Computed values

Compound	Space group	Case	Functional	Remark	Result	measured
WTi	Cmmm, #65	hafnium-for-titanium substitution, with 6.25% hafnium	DFT (LDA)	-	lattice constant a 3.120 Å; lattice constant b 4.506 Å; lattice constant c 4.381 Å; mean distance from the doped site to its 8 nearest neighbours 2.757 Å; change in volume per atom 0.824 %	-
wurtzite-derived zinc silicon nitride (100)	-	13.1 Å thin film	HSE06@PBE	-	electron affinity 2.99 eV	-
VHfSe4	P2/m, #10	-	DFT (LDA)	doubtful: it includes the strain energy of another functional's geometry	energy of formation -0.95 eV per atom	-
SnSiGe2	C2/m, #12	-	MACE-MPA-0 (machine-learned potential)	-	energy of formation 0.07 eV per atom	-
SrBaNF	R3m, #160	-	HSE06@PBE	-	calculated smallest direct gap 2.682 eV	-
Mo2Ti	Fmmm, #69	-	DFT-PBE	-	volume 15.9 Å³ per atom	-
FeNi3 (100)	I4/mmm, #139	3.5 Å thin film	DFT-PBE	-	mean distance to the nearest neighbour 2.407 Å; distance between the film's outermost nuclei 1.667 Å; shortest distance between two atoms 2.405 Å	-
Pt3SSe5	-	antimony-for-sulfur substitution in a sheet, substitution level 1/4	DFT (LDA)	-	net spin moment of the cell 0.999 μB; largest spin moment on one atom 0.124 μB	-
TaHfSi2	P4/mmm, #123	neutral vacant silicon site (next to 4 Hf and 2 Ta), periodic cell with 32 atoms	DFT (r2SCAN)	-	density of states within about 0.4 eV of the Fermi level 0.438 states/eV per atom	-
CsCl-type ruthenium monosilicide	Pm-3m, #221	-	DFT-PBE	-	volume 12.6 Å³ per atom	-
cadmium orthosilicate (010)	Pbam, #55	14.6 Å thin film	DFT (r2SCAN)	-	calculated smallest direct gap 1.107 eV	-
GaInAsSb (11-20)	P3m1, #156	4.3 Å thin film	AM05	-	electron affinity 3.54 eV	-
MoSi2-type Ti2Zn	I4/mmm	(001) surface, 21.4 Å film	DFT-PBEsol	-	mean distance to the nearest neighbour 2.719 Å; distance between the film's outermost nuclei 19.45 Å; shortest distance between two atoms 2.675 Å	-
In2BPSb2	P3m1, #156	-	DFT-PBE	-	lattice constant a 4.187 Å; lattice constant c 10.60 Å; density 5.312 g/cm³; mean distance to the nearest neighbour 2.458 Å; shortest distance between two atoms 2.282 Å	-
LiInSe2	Pna21	(010) surface, 8.4 Å film	PET-OMAD-S (machine-learned potential)	-	surface energy 0.39 J/m²	-
rhombohedral Sb	R-3m	(0001) surface, 14.7 Å film	DFT (LDA)	doubtful	density of states within about 0.2 eV of the Fermi level 0.125 states/eV per atom	-
In4Sc8Y4CN15	Fmm2, #42	-	DFT (r2SCAN)	doubtful	largest spin moment on one atom 0.178 μB	-
Au4Ru	R-3m, #166	platinum-for-ruthenium substitution, +1.5% (0001) biaxial strain ({111} of the parent cubic lattice), 25% Pt-doped	PW91	-	density of states within about 0.4 eV of the Fermi level 0.713 states/eV per atom; spin polarisation near the Fermi level -5.44 %; net spin moment of the cell 2.02 μB; largest spin moment on one atom 0.606 μB	-
Cd3Mg	Pm-3m, #221	-	SevenNet-0 (machine-learned potential)	-	energy of formation -0.06 eV per atom	Cd3Mg (P63/mmc): formation enthalpy = -20.8 kJ/mol (298 K)
Sn12Si7Ge	Pm, #6	-	PET-OMat-S (machine-learned potential)	-	energy of formation 0.13 eV per atom	-
Be2YTaSi2	P-3m1	neutral Ta vacancy, 24-atom cell, from the pure elements	DFT-PBEsol	-	defect formation energy 3.00 eV	-
VMoO2	P-3m1	-	DFT-PBE	doubtful	volume 9.7 Å³ per atom	-
SnGeS3Se	P1, #1	arsenic-for-sulfur substitution (site 1 of 3), substitution level 1/18	DFT-PBEsol	-	net spin moment of the cell 1 μB; largest spin moment on one atom 0.267 μB	-
SnMgSSe	R3m, #160	-	DFT (LDA)	-	energy of formation -0.89 eV per atom	-